First-principles data

Crystal	Space group	System	Method	Remark	Result
e + PH2(NH2) → NH2 + PH2+ + 2e (dissociative ionization, gas phase)	-	-	r²SCAN-D4//ωB97X-D3(BJ)	not checked against measurements	0 K thermochemical threshold energy 13.11 eV
amorphous TiO2 film surface with an areal OH density of 4.1/nm²	-	reaction O-H* + Mo(PhEt)2 → O-Mo(PhEt)(PhEt·H)* (Mo(PhEt)2 = bis(ethylbenzene)molybdenum), 1.46 nm² cell	r²SCAN+rVV10	a structure isn't fully relaxed; one patch of a glass that a learned potential made	d(H–C) of the new bond in the product 1.09 Å; d(Mo–O) of the new bond in the product 2.07 Å
low-density amorphous InGaZnO4 (4.75 g/cm³)	-	O atom (neighbours Ga at 1.86 Å (which has 4 O), Ga at 1.95 Å (4 O), In at 2.05 Å (5 O)), defect-free, quenched sample 1, 1 eV broadening, energy scale calibrated to ZnO's measured peak	LAK with a full core hole on r²SCAN geometries	not checked against measurements; a learned potential made the glass	O K-edge XAS peak cross-section (1st of 2 peaks) 1.09 Mb; O K-edge XAS intensity at the top of peak 2 of 2 (as a cross section) 0.78 Mb
K + Mo system (two neutral atoms in free space)	-	lowest electronic state found, spin-unrestricted	scalar-relativistic CCSD(T)	unlike r2SCAN's	excess of α over β electrons at an interatomic distance of 1.8 Å 3
4H-SiC	-	native C interstitial (C_i), 4H polytype, charge +1, spin 1/2, about C1 symmetry, nucleus: C with 4 Si at 1.84 to 1.90 Å, 2.79 Å from the atom with the most spin	HSE06	-	¹³C hyperfine A-tensor eigenvalue closest to zero 19.3 MHz; middle principal component of the carbon-13 HFC tensor (ordered by magnitude) 19.7 MHz; ¹³C hyperfine tensor eigenvalue with the largest absolute value 32.4 MHz; core-polarization contribution to the ¹³C isotropic hyperfine coupling constant -4.10 MHz
parallel-plate capacitor of wurtzite-type Al0.67Sc0.33N(0001) with both Mo(110) plates grounded	-	8 cation planes thick, ordered alloy with zigzag chains of the rarer cation, bcc Mo strained to fit the film, abrupt single-domain model, with 1 N added for each outermost cation at its top interface, at the top electrode	r²SCAN+rVV10	this method missed its lab check; an electrode reconstructed; includes any change in the interface's bonding	ferroelectric modulation of the electron barrier height (polarisation away from minus towards the electrode) 0.07 eV; change in electron Schottky barrier height on polarization reversal, scaled to a thick film (P away from minus toward the electrode) 0.07 eV; effective screening length of the metal–ferroelectric interface 0.003 Å
amorphous Al2O3 film surface with an areal OH density of 7.2/nm²	-	Si3H8 adsorbed, 1.11 nm² cell	transition-state theory on optB88-vdW//r²SCAN+rVV10	not checked against measurements; includes a surface proton's move; one patch of a glass that a learned potential made; the slab has a lower form	k_B T² d ln k_des/dT for molecular desorption at 250 °C 0.83 eV; common logarithm of k_des in s⁻¹ for the molecularly adsorbed species leaving intact at 150 °C 7.3; common logarithm of k_des in s⁻¹ for the molecularly adsorbed species leaving intact at 250 °C 9.3; common logarithm of k_des in s⁻¹ for the molecularly adsorbed species leaving intact at 350 °C 10.5; common logarithm of k_des in s⁻¹ for the molecularly adsorbed species leaving intact at 450 °C 11.4
α-cristobalite SiO2(101) slab with a surface Cl density of 4.9 atoms/nm²	-	surface Cl atom (bonded to Si; level with the surface's top heavy atom; one of 4 alike)	r²SCAN on r²SCAN+rVV10 geometries	-	ground-state Bader charge of Cl -0.75 e; Q_Bader of Cl (final state, incl. core-hole charge) 0.06 e
cyclo-CH2CH2CH2CH2CH2 adsorption structure on NiAl(110) with Al/Ni surface termination	-	-	optB88-vdW//rev-vdW-DF2	the same calculation in rev-vdW-DF2 missed its lab check on binding energies	harmonic Gibbs free energy of adsorption at 10 Pa and 200 °C 0.64 eV; harmonic Gibbs free energy of adsorption at 10 Pa and 300 °C 0.86 eV; harmonic Gibbs free energy of adsorption at 10 Pa and 400 °C 1.09 eV
Ir	Fm-3m	suspended 0.82 nm diameter [110]-oriented nanowire, 10 atoms per repeat, 300 K, current along the wire	PBEsol + non-self-consistent spin-orbit coupling on rescaled r²SCAN geometries	not checked against measurements; functionals differ widely on its moments	ballistic conductance at E − E_F = -0.2 eV 9.37 G₀; ballistic conductance at E − E_F = -0.1 eV 9.65 G₀; ballistic conductance at E − E_F = +0.1 eV 10.8 G₀; ballistic conductance at E − E_F = +0.2 eV 10.7 G₀
AlCl2I on Al-terminated Al3Ti(110)	-	-	detailed balance with unit sticking on r²SCAN+rVV10//rev-vdW-DF2	the same calculation in rev-vdW-DF2 missed its lab check on binding energies	log₁₀ of the desorption rate coefficient in s⁻¹ at 200 °C -6.1; log₁₀ of the desorption rate coefficient in s⁻¹ at 300 °C -2.0; log₁₀ of the desorption rate coefficient in s⁻¹ at 400 °C 0.7
clean tungsten (110) surface	-	reaction ZrCp(NMe2)3 → Zr(C5H5)(NMe2)2* + NMe2* (ZrCp(NMe2)3 = (cyclopentadienyl)tris(dimethylamido)zirconium), 1.13 nm² cell, gas at 10 Pa	transition-state theory on optB88-vdW//r²SCAN+rVV10	r2SCAN+rVV10 missed its lab check on sticking probabilities; crowded by its periodic images; the adsorbed molecule has a nearly broken bond; with estimated vibrations	log10 of the rate constant from the adsorbed state in s⁻¹ at 250 °C 2.5
dissociative electron attachment to gas-phase RuO4 yielding RuO3⁻ + O	-	-	ωB97M-V//ωB97X-D3(BJ)	not checked against measurements; unsure, as CCSD(T) disagrees	0 K thermochemical threshold energy 0.09 eV
GaN	-	Ga-site vacancy complexed with the H interstitial (V_Ga–H_i), charge 0, spin 1, about Cs symmetry, nucleus: Ga with 4 N at 1.89 to 1.98 Å, 4.7 Å from the atom with the most spin	PBEsol on HSE06 geometries	the isotropic part lacks core polarization	isotropic hyperfine parameter a(⁶⁹Ga) -15.7 MHz; ⁶⁹Ga anisotropic hyperfine parameter b (A∥ = a + 2b) 1.49 MHz
T-phase (P42/nmc) HfO2 (101) film with 5 layers of metal ions and vacuum on both sides	-	indexed on a 3.6 × 3.6 × 5.2 Å cell, with 4 × (O replaced by NH) on each face per 45 Å² cell	r²SCAN on r²SCAN+rVV10 geometries	not checked against measurements; it may have no barrier to the lower form; sensitive to the arrangement of H; only metastable	vacuum-level difference ΔE_vac between the two sides (absolute value) 0.01 eV
Si	-	Te at a substitutional site complexed with the F interstitial (Te_Si–F_i), in its lowest form at each charge	r2SCAN	unreliable, as a carrier is only weakly bound	slope of the defect formation energy versus biaxial strain in the (001) plane (tensile positive) for charge state 0 -156 meV/%; dE_f/dε for uniaxial stress ∥ [110] (ε > 0 in tension, q = 0, min. over orientations) -86 meV/%; dE_f/dε for uniaxial stress ∥ [110] (ε > 0 in tension, q = 0, max. over orientations) -60 meV/%